WRh3 [P63/mmc], Ru at the Rh position, 1 out of 18 | GGA-PBEsol | average DOS within approximately ±0.4 eV of the Fermi level: 0.672 states/eV per atom
V6Mo2Mn [C2/m], (010)-oriented surface, 8.5 Å slab | WC | average DOS within approximately ±0.2 eV of the Fermi level: 1.083 states/eV per atom
Ba4Ga3Ge [Pmm2], neutral vacant Ba site (next to 8 Ba, 3 Ga and 4 Ge), 32-atom cell, μi = μi(pure element) | PET-MAD-S 1.6 (machine-learned potential) | E_form: 2.20 eV
Ni5SiSe2 [I4/mmm] | r2SCAN+rVV10 | volume: 13.9 A^3/atom